* Mg2RhPd (Fm-3m): DFT (r2SCAN) V/N 15.2 Å3/atom
* MgAl₂Te₄ (R3̄m): r²SCAN, averaged at 300 K ⟨m_h*⟩ 1.71 mₑ
* Sc2PCl2 (P-3m1): phonons alone in PBEsol, at 300 K electronic mean free path ℓ at T = 300 K 10.2 nm
* RbAs₂F₇ (C2), gap: G0W0: the Bethe-Salpeter equation (on r²SCAN's bands, from G0W0's gap) calculated energy of the lowest optically active exciton (with E_g from G0W0) 6.79 eV
* KBiF₄ (P4/mmm): r²SCAN+rVV10 calculated E_g^dir 5.49 eV
* Pb₇GeS₈ (P2₁3): r²SCAN+rVV10 (remark: without LO-TO splitting) top zone-centre optical mode 288 cm⁻¹
* YSn₃Te₄ (Pm3̄m): DFT (r2SCAN) calculated VBM–CBM gap 0.00 eV
* Li₂ZnCl₄ (Pmn2₁): r²SCAN+rVV10 energy relative to competing phases 20 meV atom⁻¹
* ZrTi₂O₃ (P6̄2m): r²SCAN+rVV10 magnetization M 0.00 μB per atom
* IrSBr (Pmmn): r²SCAN+rVV10 electron density-of-states effective mass 2.20 mₑ, lightest principal electron mass 0.07 mₑ, largest principal value of the conduction-band effective mass tensor 15.34 mₑ, energy separation to the next conduction band at the CBM 0.34 eV, density of states effective mass of holes m_dh 0.43 mₑ, m_h* along the lightest direction 0.07 mₑ
* Sc₂Hf₅Ir₃ (P4/mbm): DFT (r2SCAN) calculated VBM–CBM gap 0.00 eV
* PtCdIn (F-43m): r²SCAN, from the optical spectrum Drude plasma frequency 7.74 eV
* K2ZnF4 (I4/mmm): rev-vdW-DF2 calculated VBM–CBM gap 4.33 eV
* Ca₃Au₄P₄ (P3̄m1): r²SCAN+rVV10 formation energy -0.77 eV/atom
* LaBi₂O₃ (P3̄m1): r²SCAN+rVV10 formation energy -2.07 eV/atom
* SbI3 (R-3c): hybrid DFT (HSE06) calculated VBM–CBM gap 0.98 eV; vs experimental value: SbI3 (R-3): band gap 2.2 eV